Li4P2O7 (space group P21/c) by r2SCAN → distance to the next valence band 0.00 eV
BaIn2Te4 (space group I4/m) by r²SCAN+rVV10 → distance to the next valence band 0.04 eV
Cs₂YbIBrCl₂ (space group No. 107) by r²SCAN+rVV10 → distance to the next valence band 0.00 eV
Sr2VO3(PO4) (space group Cm) by r2SCAN → distance to the next valence band 0.20 eV
Li₂TlAlO₄ (space group No. 121) by r2SCAN → distance to the next valence band 0.15 eV
BiMgInBr₆ (space group No. 163) by r²SCAN+rVV10 → distance to the next valence band 0.24 eV
Y₂CSe (space group No. 160) by r2SCAN → distance to the next valence band 0.00 eV
cubic perovskite NdAlO₃ by r2SCAN → distance to the next valence band 0.00 eV
SrGa₂B₂O₇ (space group No. 63) by r2SCAN → distance to the next valence band 0.00 eV
C10H8N4O3S (space group P21) by r²SCAN+rVV10 → distance to the next valence band 0.00 eV
LiHgPO4 (space group P-421m) by r2SCAN → distance to the next valence band 0.00 eV
K₅VO₄F₂ (space group No. 38) by r2SCAN → distance to the next valence band 0.00 eV